Simulation summary

r2SCAN+rVV10 run on initially bare Ru(10-10), after adsorbing 8.7 Cl per nm², 0.92 nm² cell (remark: from a provisional projection; r2SCAN+rVV10's magnetism here may be an artefact) finished: back-bond strength as mean ICOHP before modification, Ru–Ru bonds that stay intact at surface Ru bonding to 1 added Cl = -1.56 eV, mean ICOHP of the intact Ru–Ru back bonds after modification, for surface Ru bonded to 1 added Cl = -1.53 eV
PBE0-D3(BJ)/SMD//B3LYP-D4 run on process HF + Hf(OH)₃(OHfF₃) → HfF₄ + Hf(OH)₄ in the aqueous phase, undissociated solutes at 1 mol L⁻¹ in pure water, no explicit solvent molecules (remark: checked against only a few measurements; the continuum hydrates HF too weakly) finished: reaction free energy at 25 °C = -28.8 kJ/mol
HISS run on ordered Hf₀.₅Zr₀.₅O₂ in #7, carbon dopant on an oxygen site (CO), O site, CN = 2 Hf + 2 Zr, ⟨d⟩ = 2.19 Å, M = 1 μB (q = -1) and 0 μB (q = -2) (remark: one charge is never the lowest (negative U); such values missed their lab check) finished: 0 K emission peak width (FWHM) for capture of a CBM electron by the -1 charge state = 0.52 eV
PBEsol run on intergranular diffusion of H along the Σ5 (210)[001] symmetrical tilt boundary in fcc Ir (remark: the same calculation in r2SCAN missed its lab check) finished: substitutional H energy relative to the most stable H site there = 1.09 eV, energy of the H interstitial relative to the lowest-energy H configuration there = 0.00 eV
DD-PBE0 on r2SCAN geometries run on an extra W atom in amorphous Si2N2O, charge 0, mean over cells (remark: not checked against measurements; a learned potential made the glass; charge or spin leaves the guest in some cells; an electronic state is unsure; a lower path may be missing; the guest binds to a flaw of the glass in some cells) finished: barrier to diffuse 10 Å from its lowest-energy site = 4.44 eV
HSE06 run on V_O + S near the interface of a-Al₂O₃ on a-SiO₂, 0.6 Å deep in a-Al₂O₃, measured from interface 1 (remark: one site in one model; this method missed its lab check) finished: isotropic part of the 33S hyperfine tensor at the atom with the largest spin, charge state +1 = 37.0 MHz
r²SCAN run on Si vacancy with added 4 H near the interface of pseudomorphic Si0.75Ge0.25 on Si(001), 3.4 Å deep in Si, measured from interface 1 (remark: one site in one model; not checked against measurements) finished: binding energy (positive if bound) relative to 4 separate atoms of interstitial H 6.8 Å into the Si (Fermi level at mid-gap of Si0.75Ge0.25) = 9.33 eV, binding energy (positive if bound) relative to 4 separate atoms of interstitial H 6.8 Å into the Si (Fermi level at the CBM of Si0.75Ge0.25) = 7.86 eV
DD-r2SCAN run on 4H-SiC, defect pair of a carbon-on-silicon antisite and a scandium dopant on a silicon site (CSi–ScSi), lowest-energy configuration for each charge state (remark: not checked against measurements) finished: minimum principal component of the elastic dipole tensor, charge state -1, Fermi level at the valence band maximum (positive for expansion) = -3.1 eV, intermediate principal value of the elastic dipole tensor (positive = expansive) for charge state -1, Fermi level at the VBM = -1.6 eV, highest elastic dipole principal value for the defect with charge -1, Fermi level at the top of the valence band (expansion positive) = 4.3 eV
LAK with a full core hole on r2SCAN geometries run on a-InGaZnO₄ (cooling rate 270 K/ps), O atom (neighbours Ga at 1.83 Å (which has 4 O), Zn at 1.98 Å (4 O), In at 2.08 Å (5 O)), sample from quench run 8, no defects, structurally rearranged to lower energy, line broadening of 1 eV, absolute energy scale set by the measured peak of ZnO (remark: such values missed their lab check; a learned potential made the glass) finished: photon energy at which the O K-edge absorption cross section first reaches 0.25 Mb = 531.70 eV, spectral centroid Ec of the oxygen K-edge absorption in the range 528 to 548 eV = 538.67 eV, location of the 1st of 3 maxima in the O K-edge absorption cross-section = 534.1 eV, absorption peak position E_peak at the O K edge (peak 2 of 3) = 539.0 eV, energy position of peak 3 of 3 in the O K-edge absorption spectrum = 543.9 eV
rev-vdW-DF2 run on the transition state for diffusion of N into the ferromagnetic Co(0001) surface, the most weakly bound atom of an adsorbed layer of 10.5 N atoms/nm² (5 per cell), with the others left on the surface, between its most stable site on the surface and that up to 2.15 Å deep finished: maximal host-lattice displacement u_max produced jointly by all N atoms in the cell = 0.39 Å, lattice distortion energy of the host per cell, induced by all N atoms together = 1.67 eV
r²SCAN run on rock salt GaN with Mg on 12.5% of the cation sites and Mo on 4.17% of the cation sites, stress-free, one quasi-random Ga40Mg6Mo2N48 cell (remark: the same calculation in r2SCAN+rVV10 missed its lab check) finished: relative energy with respect to the wurtzite phase = 679.5 meV per formula unit
HSE06 run on V_O + S near the interface of a-SiO₂ on a-InGaZnO₄, 6.4 Å deep in a-InGaZnO₄, measured from interface 1 (remark: one site in one model; this method missed its lab check) finished: isotropic part of the 33S hyperfine tensor at the atom with the largest spin, charge state +5 = 12.8 MHz